First-principles data

* diamond(111), with one H on each top C atom, after replacing 18.3 H per nm² by F, 0.88 nm² cell: r2SCAN+rVV10 (remark: from a provisional projection) average F–C ICOHP of added F bonded to 1 C -12.48 eV, mean BO(F–C) by ICOBI, added F bonded to 1 C 0.91